Q: What does r2SCAN+rVV10 give for the reaction Br* + H* → HBr(g) (recombinative desorption) at the two atoms of the upper terrace's last dimer (Si-Br and Ge-H) on otherwise hydrogen-terminated Si(001) 2x1 surface with rebonded SB-type steps (4.73 nm² surface cell)?
A: The zero-point energy correction to the reaction energy to the separated products is -0.08 eV.

Q: What does r2SCAN+rVV10 give for the etch step *Al + *NH2 + HCl(g) → *Al-Cl + NH3(g) (HCl turning NH2 into NH3; once the site has reacted with 2 HCl) on clean AlN(101̄0) surface (0.93 nm² surface cell)?
A: The ΔZPE of reaction (isolated reactants to isolated products) is 0.04 eV.

Q: What does r2SCAN+rVV10 give for the etch step (*Ge)SiF3 + F(g) → *Ge• + SiF4(g) (F• breaking the last Si-Ge back bond, from the Si side) on Ge(111) capped by a monolayer of H, one on each topmost Ge (1.25 nm² surface cell) (remark: its electronic state is in doubt)?
A: The ΔZPE of reaction (separated reactants → separated products) is 0.06 eV.